Computed values

At the RPBE on r2SCAN+rVV10 geometries level, a shorted capacitor of monoclinic (P21/c) Hf0.5Zr0.5O2 (001) between Ti-ended TiN(111) electrodes (8 cation planes thick, ordered alloy, clamped to the polar phase's lattice, twofold axis a along the polar phase's long axis, rock-salt TiN strained to fit the film, abrupt single-domain model) (remark: not checked against measurements; the reference film became distorted at an interface) shows an energy relative to the same capacitor with the film in the polar phase of -55 meV per formula unit and a part of the energy relative to the polar capacitor that comes from the two interfaces and the field of 0.18 J/m².
According to PBEsol on r2SCAN+rVV10 geometries, a short-circuited CoSi2(001)/Hf0.5Zr0.5O2(100)/CoSi2(001) heterostructure with Si-terminated CoSi2 and with Hf0.5Zr0.5O2 in the tetragonal P42/nmc phase (8 cation planes thick, ordered alloy, clamped to the polar phase's lattice, pseudocubic indices, fourfold axis in the plane along the polar phase's long axis, fluorite-type CoSi2 strained to fit the film, abrupt single-domain model) (remark: not checked against measurements; the electrode is strained by up to 5.1%; the film didn't stay uniform, so its phase and any polarization are only the starting ones) has an energy relative to the same capacitor with the film in the polar phase of 40 meV per formula unit.
At the RPBE on r2SCAN+rVV10 geometries level, a zero-bias (short-circuit) capacitor with Mo(110) contacts on both sides of a P21/c ZrO2(001) layer (8 cation planes thick, clamped to the polar phase's lattice, twofold axis a along the polar phase's long axis, bcc Mo strained to fit the film, abrupt single-domain model) (remark: not checked against measurements) shows an energy relative to the same capacitor with the film in the polar phase of -67 meV per formula unit and a part of the energy relative to the polar capacitor that comes from the two interfaces and the field of 0.03 J/m².
According to r2SCAN+rVV10, a zero-bias (short-circuit) capacitor with W(110) contacts on both sides of a P21/c ZrO2(001) layer (8 cation planes thick, clamped to the polar phase's lattice, twofold axis a along the polar phase's long axis, bcc W strained to fit the film, abrupt single-domain model) (remark: not checked against measurements) has an energy relative to the same capacitor with the film in the polar phase of -7 meV per formula unit and a part of the energy relative to the polar capacitor that comes from the two interfaces and the field of 0.23 J/m².
According to r2SCAN+rVV10, a zero-bias (short-circuit) capacitor with Mo(110) contacts on both faces of a P42/nmc Hf0.5Zr0.5O2(100) layer (8 cation planes thick, ordered alloy, clamped to the polar phase's lattice, pseudocubic indices, fourfold axis in the plane along the polar phase's long axis, bcc Mo strained to fit the film, abrupt single-domain model) (remark: not checked against measurements) has an energy relative to the same capacitor with the film in the polar phase of 49 meV per formula unit and a part of the energy relative to the polar capacitor that comes from the two interfaces and the field of -0.13 J/m².
According to PBEsol with a finer k-mesh on r2SCAN+rVV10 geometries, a zero-bias (short-circuit) capacitor with W(110) contacts on both faces of a P42/nmc Hf0.5Zr0.5O2(100) layer (8 cation planes thick, ordered alloy, clamped to the polar phase's lattice, pseudocubic indices, fourfold axis in the plane along the polar phase's long axis, bcc W strained to fit the film, abrupt single-domain model) (remark: not checked against measurements) has an energy relative to the same capacitor with the film in the polar phase of 59 meV per formula unit.
According to spin-polarized r2SCAN+rVV10 on geometries relaxed without spin, a shorted capacitor of monoclinic (P21/c) HfO2 (001) between Ti-ended TiN(111) electrodes (8 cation planes thick, clamped to the polar phase's lattice, twofold axis a along the polar phase's long axis, rock-salt TiN strained to fit the film, abrupt single-domain model) (remark: not checked against measurements) has an energy relative to the same capacitor with the film in the polar phase of 5 meV per formula unit.
According to r2SCAN+rVV10, a shorted capacitor of monoclinic (P21/c) ZrO2 (001) between Si-ended CoSi2(001) electrodes (8 cation planes thick, clamped to the polar phase's lattice, twofold axis a along the polar phase's long axis, fluorite-type CoSi2 strained to fit the film, abrupt single-domain model) (remark: not checked against measurements) has an energy relative to the same capacitor with the film in the polar phase of -12 meV per formula unit and a part of the energy relative to the polar capacitor that comes from the two interfaces and the field of 0.17 J/m².